We ran rVV10 on C₆H₆BrNO in P2₁, no. 4 (remark: doubtful) and found that its lattice parameter along the a axis is 3.889 angstrom. We ran MN12-SX on Ba2I3Br in P-3m1 and found that its theoretical minimum vertical band gap is 3.312 eV and its harmonic mean of the directional hole effective masses is 0.871 m_0. We ran r2SCAN on BeSe in P63/mmc (at 6 GPa) and found that its harmonic mean of the directional hole effective masses is 0.397 m_0. We ran r2SCAN on CoHf₄Ni₃ in Pmmm, no. 47 and found that its DOS within ~0.2 eV of EF is 0.883 states/eV per atom. When In₆PSb₅ in Pmmm, no. 47 is calculated with HSE06, the DOS within ~0.4 eV of EF is 0.447 states/eV per atom. When CdMgO₄Zn₂ in P3m1, no. 156 is calculated with r2SCAN, the ΔHf is -1.8 eV/atom. When Pt₃Se₆Te₂V in P3m1, no. 156 is calculated with r2SCAN+D3(BJ), the DOS within ~0.4 eV of EF is 0.419 states/eV per atom, the degree of spin polarisation around EF is 51.11 % and the highest spin moment of any atom is 1.818 Bohr magnetons. When Si2PN3 in P21 is calculated with evGW0@r2SCAN, the theoretical Eg is 3.1 eV.